Simulation summary

CuAgPdSn (space group P21), SL with (m, n) = (2, 2) / DFT-PBEsol / mean distance from Ag to its 12 nearest neighbours 2.857 Å / mean distance from Cu to its 12 nearest neighbours 2.790 Å